Simulation summary

## Cd3WS6 (Fm-3m)
PW91 results
DOS near EF (about ±0.2 eV): 0.823 states/eV per atom

## CdGeO2Br2 (Pmm2)
LDA results
remark: doubtful
DOS near EF (about ±0.2 eV): 0.060 states/eV per atom

## TaNbCN (R3m), +2% equibiaxial strain in (10-10)
PBEsol results
DOS near EF (about ±0.2 eV): 0.298 states/eV per atom
average Fermi velocity: 7.621 10⁵ m/s
energy relative to the unstrained structure: 15.86 meV per atom
average in-plane stress (σxx + σyy)/2 (tensile > 0): 11.42 GPa

## LiNbSe3 (P4mm)
PBE results
remark: doubtful: it relaxed to a cell whose proportions differ from the given one's by over 8%
DOS near EF (about ±0.2 eV): 0.129 states/eV per atom